Calculated properties

1. otherwise clean GaSb(110), reaction PH3(g) + Cl* → PH2* + HCl(g) (exchange with a surface group; the molecule's H atom bonds to the surface group's Cl atom, and the rest of the molecule stays on the surface) at a surface Ga atom, a neighbouring Sb bears H, 1.58 nm² cell: transition-state theory on r²SCAN+rVV10 (remark: not checked against measurements; the products lie above the transition state; the saddle may be that of another motion) log10 r (r in s⁻¹ per free site), from the gas phase at 1 Torr and 400 °C 1.2, log10 r (r in s⁻¹ per free site), from the gas phase at 1 Torr and 550 °C 1.6, log10 r (r in s⁻¹ per free site), from the gas phase at 1 Torr and 700 °C 1.9, lg(k/s⁻¹), adsorbed state → TS, at 400 °C 4.8, lg(k/s⁻¹), adsorbed state → TS, at 550 °C 6.3, lg(k/s⁻¹), adsorbed state → TS, at 700 °C 7.4